CaH2O4Sr(0 0 1) surface (space group No. 12) was studied in r²SCAN, where its surface energy equals 0.1 J/m². AlAsSZn (space group No. 160) was studied in HSE, where its calculated band gap equals 2.2 eV. Within r²SCAN, MoOsSi (space group No. 62) is found to have a formation energy of -0.3 eV per atom. orthorhombic Ba2In2O5 was studied in an optimally tuned hybrid (PBE-based), where its tuned share of exact exchange at short range equals 22.9 % and its spread of the Wannier function that it's tuned on equals 1.53 Å². Within HSE, Ca2FN (space group No. 59) is found to have a volume of 16 Å³ per atom. Within r²SCAN, Al2Co3Y (space group No. 180) is found to have a volume of 15 Å³ per atom. Within r²SCAN, Mg3ZnIn8S16 (space group P2/m) is found to have an electronic permittivity by r2SCAN of 6.37. CuMg2(0 1 0) surface (space group No. 70) was studied in r²SCAN, where its surface energy equals 1.1 J/m².